Computed values

gaseous HNC, name: hydrogen isocyanide; G0W0@ωB97X-D3(BJ)//ωB97X-D3(BJ) (remark: not checked against measurements); IE of occupied level 3, numbered from the top with degenerate levels merged 22.4 eV; IE of occupied level 4, numbered from the top with degenerate levels merged 29.4 eV
gaseous HCl, name: hydrogen chloride; G0W0@ωB97X-D3(BJ)//ωB97X-D3(BJ) (remark: not checked against measurements); IE of occupied level 3, numbered from the top with degenerate levels merged 26.2 eV